DFT results

Calculations on TiNi2 (Immm) (on the lattice of VNi2) with r2SCAN yield a DOS within ~0.2 eV of EF of 0.699 states/eV per atom and a ⟨vF⟩ of 3.740 10⁵ m/s.